Calculations on BaSr2RhO5 (space group Immm) with DFT (r2SCAN) yield a distance to the next valence band of its spin of 0.04 eV.
With DFT (r2SCAN), we obtain for Zr3Ir2PdIn2Al (space group Amm2) a reflectance (450 nm) of 52 %, a reflectance (550 nm) of 54 %, a reflectance (633 nm) of 54 % and a reflectance (650 nm) of 54 %.